DFT results

Compound & Symmetry & System & Theory & Remark & Formation enthalpy [eV] \\
\hline
monoclinic Pt₃PdGe₂Si₂ & Pm & neutral Ge on the Pd site, supercell size: 32 atoms, reference: pure elements & PBEsol & - & 2.77 \\
trigonal MoN & P3m1 & neutral interstitial O, Mo-rich case, periodic cell with 36 atoms & r2SCAN & doubtful: it includes the strain energy of another functional's geometry & 4.23 \\
fluorite-type LaH2 & Fm-3m & neutral H vacancy, 48-atom cell, H-rich & r2SCAN+D3(BJ) & doubtful: it includes the strain energy of another functional's geometry & 1.62 \\
hexagonal Ni₃Sn & - & neutral missing Sn atom, Ni-rich case, periodic cell with 24 atoms & PET-OMat-S (machine-learned potential) & - & 2.42 \\
trigonal HfSnS₄ & P3m1 & neutral missing S atom (site 3 of 4), supercell size: 24 atoms, reference: pure elements & r2SCAN & doubtful: it includes the strain energy of another functional's geometry & 4.37 \\
monoclinic Ge₂STe & Pm & neutral missing Te atom, supercell size: 32 atoms, reference: pure elements & PBE & doubtful: it includes the strain energy of another functional's geometry & 1.07 \\
K4NaCl5 & I4/m & neutral K vacancy, 30-atom cell, from the pure elements & MACE-MPA-0+D3(BJ) (machine-learned potential) & - & 3.73 \\
monoclinic Sn₃Ge₃Si₄ & Cm & neutral Si on the Ge site (next to 1 Ge and 3 Si), supercell size: 30 atoms, reference: pure elements & r2SCAN & doubtful: it includes the strain energy of another functional's geometry & 0.09 \\